DFT results

A Cu-for-Ru substitution (Cu_Ru) (site 2 of 5) in Ru5Ni3 [P3m1] (5% Cu doping) was studied in r2SCAN-L (remark: doubtful), where its net spin magnetization integrated over the cell equals 2.741 μB.
A neutral Al vacancy defect (Vac_Al) in Al2B5N7 [Cm] (70-atom host supercell) was studied in r2SCAN meta-GGA, where its net spin magnetization integrated over the cell equals 3 μB and its largest local spin magnetic moment μ_spin equals 0.494 μB.
Cu substituting for Mg in Mg2InCr3S8 [R-3m] (1 in 4) was studied in SCAN+rVV10 (remark: not the ground state), where its net spin magnetization integrated over the cell equals 17 μB and its largest local spin magnetic moment μ_spin equals 2.966 μB.
A neutral As vacancy (site 3 of 5) in In3Al3As5Sb [P3m1] (36-atom cell) was studied in r2SCAN meta-GGA (remark: doubtful: the moment doesn't fit the electron count, so bands are partly filled on this k-mesh), where its net spin magnetization integrated over the cell equals 0.875 μB and its largest local spin magnetic moment μ_spin equals 0.098 μB.
Within DFT (PBEsol), a Se-for-Br substitution (Se_Br) in Rb2PtBr2I4 [I4/mmm] (1 out of 8) is found to have a net spin magnetization integrated over the cell of 1.005 μB and a largest local spin magnetic moment μ_spin of 0.480 μB.
Within DFT (PBEsol), a Sn-for-Fe substitution (Sn_Fe) in FeAsO4 [C2] (1 out of 4) (remark: doubtful: the moment doesn't fit the electron count, so bands are partly filled on this k-mesh) is found to have a net spin magnetization integrated over the cell of 4.679 μB and a largest local spin magnetic moment μ_spin of 3.591 μB.
Within DFT (PBEsol), a neutral Cl vacancy (site 1 of 3) in BaGdCl5 [C2/c] (28-atom cell) is found to have a net spin magnetization integrated over the cell of 27 μB and a largest local spin magnetic moment μ_spin of 6.723 μB.
Ge substituting for B (site 2 of 2) in NiB4O7 [Cmcm] (12.5% Ge) was studied in WC, where its net spin magnetization integrated over the cell equals 3 μB and its largest local spin magnetic moment μ_spin equals 1.348 μB.